DFT results

Ag in R-3m / r²SCAN / density of states within about 0.2 eV of the Fermi level: 0.271 states/eV per atom / mean Fermi velocity: 13.63 10⁵ m/s